{"formula": "monoclinic Re2O2BrCl3", "sg": "C2", "xc": "rev-vdW-DF2", "heat of formation [eV per atom]": -0.98}
{"formula": "Mn4CuTe8", "sg": "F-43m", "xc": "r²SCAN", "heat of formation [eV per atom]": -0.40}
{"formula": "rhombohedral Mn3HgS2Se2", "sg": "R3m", "xc": "GGA-PBEsol", "heat of formation [eV per atom]": -0.23}
{"formula": "tetragonal neptunium rhodium germanide (NpRh2Ge2)", "sg": "I4/mmm", "xc": "LDA", "heat of formation [eV per atom]": -0.41}
{"formula": "tetragonal potassium calcium iodide (K2CaI4)", "sg": "I4/mmm", "xc": "PET-MAD-S 1.6+D3(BJ) (machine-learned potential)", "heat of formation [eV per atom]": -1.93}
{"formula": "rhombohedral manganese palladium indium arsenide (Mn2Pd4InAs)", "sg": "R-3m", "xc": "r²SCAN", "heat of formation [eV per atom]": -0.47}
{"formula": "FeSbO4", "sg": "I41md", "xc": "GAM", "heat of formation [eV per atom]": -1.20}
{"formula": "hexagonal titanium cobalt germanide (TiCoGe)", "sg": "P63mc", "xc": "HSE", "heat of formation [eV per atom]": -0.40}
{"formula": "tetragonal intermetallic MgTiPt6", "sg": "P4/mmm", "xc": "r²SCAN", "heat of formation [eV per atom]": -0.83}
{"formula": "monoclinic Al2Si2O7", "sg": "P21/m", "xc": "SevenNet-0 (machine-learned potential)", "heat of formation [eV per atom]": -2.80, "experiment": "Al2Si2O7 (metakaolinite): formation enthalpy -3.1481 eV/atom (298 K)"}
{"formula": "tetragonal In4B2Sb3As3", "sg": "P-4m2", "xc": "HSE", "remark": "doubtful: it includes the strain energy of another functional's geometry", "heat of formation [eV per atom]": 0.12}
{"formula": "tetragonal manganese iron hafnium silicide (MnFeHfSi2)", "sg": "I-4m2", "xc": "PET-OMat-S (machine-learned potential)", "heat of formation [eV per atom]": -0.60}
{"formula": "orpiment (As2S3)", "sg": "P21/c", "xc": "HSE06+D3(BJ)", "remark": "doubtful: it includes the strain energy of another functional's geometry", "heat of formation [eV per atom]": -0.22, "experiment": "formation enthalpy -83 kJ/mol (orpiment, single crystal, 298 K)"}
{"formula": "rhombohedral ruthenium telluride (Ru3Te2)", "sg": "R32", "xc": "GGA-PBEsol", "heat of formation [eV per atom]": 0.38}
{"formula": "orthorhombic ruthenium platinum nickel germanide (RuPt4NiGe4)", "sg": "Amm2", "xc": "GGA-PBEsol", "heat of formation [eV per atom]": -0.36}
{"formula": "tetragonal zirconium nitride (Zr5N4)", "sg": "I4/m", "xc": "MACE-MPA-0 (machine-learned potential)", "heat of formation [eV per atom]": -1.60}
{"formula": "tetragonal magnesium tin telluride (MgSn4Te5)", "sg": "I4/m", "xc": "LDA", "remark": "doubtful: it includes the strain energy of another functional's geometry", "heat of formation [eV per atom]": -0.36}
{"formula": "trigonal cadmium magnesium zinc sulfide (CdMg2ZnS4)", "sg": "P3m1", "case": "P3m1 ordering, 30% unlike pairs", "xc": "r²SCAN", "heat of formation [eV per atom]": -1.25}
{"formula": "tetragonal intermetallic SmMn2Ga2", "sg": "I4/mmm", "xc": "SevenNet-0 (machine-learned potential)", "remark": "not the ground state", "heat of formation [eV per atom]": -0.29}
{"formula": "trigonal In5AlP4Sb2", "sg": "P3m1", "xc": "r²SCAN", "heat of formation [eV per atom]": -0.30}
{"formula": "trigonal scandium indium telluride (ScInTe2)", "sg": "P-3m1", "xc": "SG4", "heat of formation [eV per atom]": -0.78}
{"formula": "rhombohedral MgAl2GeO6", "sg": "R3", "xc": "SCAN+rVV10", "remark": "doubtful: it includes the strain energy of another functional's geometry", "heat of formation [eV per atom]": -2.94}
{"formula": "orthorhombic C7F9N", "sg": "Fdd2", "xc": "rVV10", "heat of formation [eV per atom]": -1.10}
{"formula": "BaPb5O6", "sg": "C2/m", "xc": "HSE", "heat of formation [eV per atom]": -1.17}
{"formula": "rhombohedral intermetallic Co5Pt2Ni", "sg": "R3m", "xc": "r²SCAN", "heat of formation [eV per atom]": 0.01}
{"formula": "hexagonal intermetallic Zr6ZnBi2", "sg": "P-62m", "xc": "mBEEF", "heat of formation [eV per atom]": -0.43}
{"formula": "C6H10INPbS2", "sg": "P-1", "xc": "LDA", "remark": "doubtful: it includes the strain energy of another functional's geometry", "heat of formation [eV per atom]": -0.26}
{"formula": "orthorhombic In2Ga2As3Sb", "sg": "Fmm2", "xc": "r²SCAN", "heat of formation [eV per atom]": -0.34}
{"formula": "hexagonal intermetallic MnNi6Ga", "sg": "P-6m2", "xc": "LDA", "heat of formation [eV per atom]": -0.15}
{"formula": "orthorhombic Cd4SSe3", "sg": "Pmm2", "xc": "PET-OMat-S+D3(BJ) (machine-learned potential)", "heat of formation [eV per atom]": -0.58}
{"formula": "W2Mo2CrN5", "sg": "P3m1", "case": "P3m1 order with 14% unlike pairs", "xc": "PET-OMat-S (machine-learned potential)", "heat of formation [eV per atom]": -0.37}
{"formula": "L10 CoNi", "sg": "P4/mmm", "case": "P4/mmm starting geometry", "xc": "WC", "remark": "doubtful: it includes the strain energy of another functional's geometry", "heat of formation [eV per atom]": 0.00}